DFT results

Crystal	Symmetry	System	Functional	Remark	Highest phonon wavenumber at q = 0 (without LO–TO splitting) [cm-1]
trigonal InBN₂	P3m1, #156	under 4 GPa pressure	PBEsol	without LO-TO splitting	1153
triclinic HfPbSi₂N₄O₂	P1, #1	-	SevenNet-l3i5+D3(BJ) (machine-learned potential)	without LO-TO splitting	956
rhombohedral LiGaSTe	R3m, #160	-	PET-MAD-S 1.6+D3(BJ) (machine-learned potential)	without LO-TO splitting	412
monoclinic HfNb₂MoN₄	Cm, #8	-	PET-MAD-S 1.6 (machine-learned potential)	without LO-TO splitting	662
monoclinic ZrSiN₂O	Cm, #8	-	MACE-MPA-0 (machine-learned potential)	without LO-TO splitting	814
tetragonal In₂O₂BrI	P4mm, #99	-	PBE+D3	without LO-TO splitting	554
orthorhombic Fe₂Pt₃Ni₃	Cmmm, #65	-	MACE-MPA-0 (machine-learned potential)	without LO-TO splitting	219
orthorhombic K₃RbF₄	Cmmm, #65	-	PET-MAD-S 1.6 (machine-learned potential)	without LO-TO splitting	271